Simulation summary

Task: estimate the DFT (PBEsol) result for tetragonal intermetallic Ta5Mn4Ni (space group P4/mmm) (remark: without LO-TO splitting).
Answer: highest Γ-point phonon frequency 288 cm^-1

Task: estimate the MACE-MPA-0 (machine-learned potential) result for rhombohedral intermetallic CaNi4Ga3 (space group R-3m) (remark: without LO-TO splitting).
Answer: highest Γ-point phonon frequency 270 cm^-1

Q: What does SevenNet-0 (machine-learned potential) give for Hf3Si4C7 (space group R3m) (remark: without LO-TO splitting)?
A: The highest Γ-point phonon frequency is 835 cm^-1.

Q: What does SevenNet-l3i5 (machine-learned potential) give for monoclinic ZnSnGeO5 (space group C2/c) (remark: without LO-TO splitting)?
A: The highest Γ-point phonon frequency is 787 cm^-1.

Task: estimate the DFT (PBEsol) result for HfTiFe3P2 (space group R3m) (remark: without LO-TO splitting).
Answer: highest Γ-point phonon frequency 360 cm^-1

Task: estimate the MACE-MPA-0 (machine-learned potential) result for tetragonal intermetallic ZnTi4In5 (space group P4/mmm) (remark: without LO-TO splitting).
Answer: highest Γ-point phonon frequency 203 cm^-1

Task: estimate the PET-MAD-S 1.6 (machine-learned potential) result for rhombohedral Ga4SbBi3 (space group R3m) (remark: without LO-TO splitting).
Answer: highest Γ-point phonon frequency 205 cm^-1

Task: estimate the DFT (PBEsol) result for monoclinic intermetallic Co3PdNi2 (space group P2/m) (remark: without LO-TO splitting).
Answer: highest Γ-point phonon frequency 294 cm^-1

Task: estimate the HSE06 hybrid DFT result for tetragonal intermetallic NbW4 (space group I4/m) (remark: without LO-TO splitting).
Answer: highest Γ-point phonon frequency 269 cm^-1

Task: estimate the DFT (PBEsol) result for tetragonal AgScSiSe4 (space group I-4) (remark: without LO-TO splitting).
Answer: highest Γ-point phonon frequency 413 cm^-1

Q: What does EAM (force field) give for orthorhombic intermetallic Cu5CoPd3Pt (space group Pmm2) (remark: without LO-TO splitting)?
A: The highest Γ-point phonon frequency is 257 cm^-1.

Task: estimate the MACE-MPA-0+D3(BJ) (machine-learned potential) result for rhombohedral HgMg4Se2Te3 (space group R3m) (remark: without LO-TO splitting).
Answer: highest Γ-point phonon frequency 278 cm^-1

Task: estimate the PET-OMAD-S (machine-learned potential) result for tetragonal intermetallic Au2CuIn (space group P4/mmm) (remark: without LO-TO splitting).
Answer: highest Γ-point phonon frequency 159 cm^-1

Q: What does DFT (PBEsol) give for Al2PAs (space group Pmn21) (+2.4% uniaxial strain along [010]) (remark: without LO-TO splitting)?
A: The highest Γ-point phonon frequency is 432 cm^-1.

Task: estimate the MACE-MPA-0 (machine-learned potential) result for tetragonal KMg4PAs2 (space group P4/mmm) (remark: without LO-TO splitting).
Answer: highest Γ-point phonon frequency 286 cm^-1

Q: What does PET-OMat-S (machine-learned potential) give for hexagonal tantalum niobium chromium nitride (Ta2Nb2CrN5) (space group P-6m2) (remark: without LO-TO splitting)?
A: The highest Γ-point phonon frequency is 654 cm^-1.